Calculations on Ge on the Zn site (Ge(Zn)) in zinc telluride (ZnTe) (F-43m, cubic) (zero net charge) with r2SCAN yield a displacement of Ge from the lattice site of 0.00 Å.